Computed values

Cu2Au5Ga in I4/mmm
functional: DFT (r2SCAN)
mean Bader basin volume V_Bader of Cu: 11.6 Å^3
mean Bader basin volume V_Bader of Au: 18.2 Å^3
mean Bader basin volume V_Bader of Ga: 13.1 Å^3

Li2CdZnF6 in R3
functional: DFT (r2SCAN)
mean Bader basin volume V_Bader of Li: 2.9 Å^3
mean Bader basin volume V_Bader of Cd: 14.2 Å^3
mean Bader basin volume V_Bader of Zn: 8.8 Å^3
mean Bader basin volume V_Bader of F: 13.5 Å^3

Sc4Pd2AgGa in R-3m
functional: DFT (r2SCAN)
mean Bader basin volume V_Bader of Sc: 11.5 Å^3
mean Bader basin volume V_Bader of Pd: 26.9 Å^3
mean Bader basin volume V_Bader of Ag: 25.3 Å^3
mean Bader basin volume V_Bader of Ga: 24.1 Å^3

RbPuSn2Br8 in P-1
functional: r2SCAN+U
mean Bader basin volume V_Bader of Rb: 29.2 Å^3
mean Bader basin volume V_Bader of Pu: 21.9 Å^3
mean Bader basin volume V_Bader of Sn: 27.1 Å^3
mean Bader basin volume V_Bader of Br: 41.6 Å^3

MgV5O12 in P1
functional: r2SCAN+U
mean Bader basin volume V_Bader of Mg: 4.8 Å^3
mean Bader basin volume V_Bader of V: 7.7 Å^3
mean Bader basin volume V_Bader of O: 16.1 Å^3

Ag3TiSe4 in P-43m
functional: r2SCAN+rVV10
mean Bader basin volume V_Bader of Ag: 23.7 Å^3
mean Bader basin volume V_Bader of Ti: 10.6 Å^3
mean Bader basin volume V_Bader of Se: 36.0 Å^3

BaHg2F8 in I422
functional: DFT (r2SCAN)
mean Bader basin volume V_Bader of Ba: 24.9 Å^3
mean Bader basin volume V_Bader of Hg: 16.7 Å^3
mean Bader basin volume V_Bader of F: 15.7 Å^3

Sc5Mg2Rh2Pd in P4/mbm
functional: DFT (r2SCAN)
mean Bader basin volume V_Bader of Sc: 13.4 Å^3
mean Bader basin volume V_Bader of Mg: 16.3 Å^3
mean Bader basin volume V_Bader of Rh: 36.4 Å^3
mean Bader basin volume V_Bader of Pd: 32.9 Å^3

V11W2 in R-3m
functional: DFT (r2SCAN)
mean Bader basin volume V_Bader of V: 13.0 Å^3
mean Bader basin volume V_Bader of W: 19.6 Å^3

Zr2IrGe2 in C2/m
functional: DFT (r2SCAN)
mean Bader basin volume V_Bader of Zr: 14.8 Å^3
mean Bader basin volume V_Bader of Ir: 22.4 Å^3
mean Bader basin volume V_Bader of Ge: 19.2 Å^3

CoIrS4 in P21/c
functional: DFT (r2SCAN)
mean Bader basin volume V_Bader of Co: 10.2 Å^3
mean Bader basin volume V_Bader of Ir: 15.3 Å^3
mean Bader basin volume V_Bader of S: 16.1 Å^3

Nb2Co3Ir in P63/mmc
functional: DFT (r2SCAN)
mean Bader basin volume V_Bader of Nb: 13.8 Å^3
mean Bader basin volume V_Bader of Co: 11.7 Å^3
mean Bader basin volume V_Bader of Ir: 19.1 Å^3

Li4AgAl in Immm
functional: DFT (r2SCAN)
mean Bader basin volume V_Bader of Li: 3.9 Å^3
mean Bader basin volume V_Bader of Ag: 41.5 Å^3
mean Bader basin volume V_Bader of Al: 38.8 Å^3

C10H10N2O4 in P21/c
functional: r2SCAN+rVV10
mean Bader basin volume V_Bader of C: 8.1 Å^3
mean Bader basin volume V_Bader of H: 6.8 Å^3
mean Bader basin volume V_Bader of O: 14.8 Å^3
mean Bader basin volume V_Bader of N: 21.3 Å^3

TiRh2 in Pnma
functional: DFT (r2SCAN)
mean Bader basin volume V_Bader of Ti: 8.8 Å^3
mean Bader basin volume V_Bader of Rh: 16.9 Å^3

KAmO4 in C2/c
functional: DFT (r2SCAN)
mean Bader basin volume V_Bader of K: 18.9 Å^3
mean Bader basin volume V_Bader of Am: 13.3 Å^3
mean Bader basin volume V_Bader of O: 15.2 Å^3

Tb2Ni3Si5 in Ibam
functional: DFT (r2SCAN)
mean Bader basin volume V_Bader of Tb: 15.6 Å^3
mean Bader basin volume V_Bader of Ni: 14.2 Å^3
mean Bader basin volume V_Bader of Si: 15.1 Å^3

Rb6MgO4 in P63mc
functional: DFT (r2SCAN)
mean Bader basin volume V_Bader of Rb: 25.0 Å^3
mean Bader basin volume V_Bader of Mg: 5.4 Å^3
mean Bader basin volume V_Bader of O: 19.9 Å^3

Hf2Pd9Te in P4/mmm
functional: DFT (r2SCAN)
mean Bader basin volume V_Bader of Hf: 12.3 Å^3
mean Bader basin volume V_Bader of Pd: 16.6 Å^3
mean Bader basin volume V_Bader of Te: 20.5 Å^3

BaRu6O12 in P4/n
functional: DFT (r2SCAN)
mean Bader basin volume V_Bader of Ba: 24.9 Å^3
mean Bader basin volume V_Bader of Ru: 11.2 Å^3
mean Bader basin volume V_Bader of O: 11.4 Å^3

Mg6VH16 in Fm-3m
functional: DFT (r2SCAN)
mean Bader basin volume V_Bader of Mg: 5.5 Å^3
mean Bader basin volume V_Bader of V: 9.7 Å^3
mean Bader basin volume V_Bader of H: 10.1 Å^3

Ag4Zn2Sn in I4/mmm
functional: DFT (r2SCAN)
mean Bader basin volume V_Bader of Ag: 18.7 Å^3
mean Bader basin volume V_Bader of Zn: 14.5 Å^3
mean Bader basin volume V_Bader of Sn: 23.1 Å^3

CaLuAl3O7 in P21
functional: DFT (r2SCAN)
mean Bader basin volume V_Bader of Ca: 12.7 Å^3
mean Bader basin volume V_Bader of Lu: 12.3 Å^3
mean Bader basin volume V_Bader of Al: 3.4 Å^3
mean Bader basin volume V_Bader of O: 15.9 Å^3

Dy2CuGe4O12 in P-1
functional: r2SCAN+U
mean Bader basin volume V_Bader of Dy: 13.5 Å^3
mean Bader basin volume V_Bader of Cu: 10.5 Å^3
mean Bader basin volume V_Bader of Ge: 7.8 Å^3
mean Bader basin volume V_Bader of O: 15.1 Å^3